Computed values

cubic boron arsenide [F4̄3m, #216], substitutional Fe on the B site, neutral, 1 unpaired electron, 1e20 defects/cm³ | HSE06 (partly with r²SCAN force constants) + T-matrix and Boltzmann transport (remark: the same calculation in r2SCAN missed its lab check; leaves out scattering by the defect's spin or reorientation; rough, as its spin state depends on the k-points) | lattice thermal conductivity at 300 K (with only the defect's mass change): 348 W/(m K) | lattice thermal conductivity at 300 K (with only the defect's force-constant change): 78.1 W/(m K)
c-boron phosphide, N interstitial, charge +1, no free-carrier scattering, 1e20 defects/cm³ | r²SCAN + T-matrix and Boltzmann transport (remark: this method missed its lab check on dopants that give free carriers) | lattice thermal conductivity at 300 K (with only the defect's force-constant change, as if it had no mass): 206 W/(m K)